The (110) surface of HfPd2Cu intermetallic (space group P4/mmm, tetragonal) (7.1 Å thin film) was studied in r²SCAN, where its surface energy γ equals 1.52 J/m².
A neutral Se self-interstitial in barium magnesium yttrium selenide (Ba3MgY3Se8) (space group R-3m, rhombohedral) (relative to the pure elements, supercell of 30 atoms) was studied in GGA-PBEsol, where its ΔE_f equals 0.35 eV.
A neutral vacancy on the Pt sublattice (10-fold site) in molybdenum platinum silicide (MoPt2Si3) (space group Pmc21, orthorhombic) (relative to the pure elements, supercell of 24 atoms) was studied in r2SCAN+SOC, where its ΔE_f equals 2.40 eV.
Within r²SCAN, the Ti2GeO6 (001) surface (space group P42/mnm, tetragonal) (13.2 Å thin film) is found to have an ionization potential (IP) of 6.10 eV.
A neutral O vacancy (6-fold site) in BaMgLa2O5 (space group Immm) (45-atom cell) was studied in HSE, where its calculated largest gap near E_F equals 3.081 eV, its total spin moment per cell equals 0.000 μB and its largest local spin magnetic moment μ_spin equals 0.000 μB.
The (100) surface of MgSc2Sn2 (space group P4/mbm) (7.4 Å film) was studied in r2SCAN+rVV10, where its WF equals 3.56 eV.
Within PET-OMat-S (machine-learned potential), Cr2MoAu12 intermetallic (space group I4/m, tetragonal) is found to have a Debye characteristic temperature from elastic data of 188.8 K.
Se-site Sb (next to 1 Cd and 3 Hg) in Cd7HgS6Se2 (space group P3m1, trigonal) (1-in-6 replacement) was studied in r²SCAN, where its lattice parameter along the a axis equals 4.208 Å, its unit-cell parameter c equals 27.64 Å, its ⟨d⟩ from the doped site to its 4 NNs equals 2.714 Å and its relative change in mean atomic volume equals 0.688 %.
La8CuSn2 intermetallic (space group P-1, triclinic) was studied in r²SCAN, where its electronic DOS in a window of about ±0.4 eV centered on the Fermi energy equals 1.057 states/eV per atom.
The (010) surface of calcium cadmium antimonide (Ca2CdSb2) (space group Pnma, orthorhombic) (9.2 Å thin film) was studied in HISS+SOC, where its calculated band gap equals 1.01 eV.
Within GGA-PBEsol, the (110) surface of Ba2SrMg intermetallic (space group P4mm, tetragonal) (9.0 Å thin film) is found to have an electronic DOS in a window of about ±0.2 eV centered on the Fermi energy of 1.479 states/eV per atom.
Neutral Sn on the Ni site in NiSn2 intermetallic (space group Fm-3m, cubic) (24-atom simulation cell) was studied in rev-vdW-DF2 (remark: doubtful), where its electronic DOS in a window of about ±0.4 eV centered on the Fermi energy equals 0.487 states/eV per atom.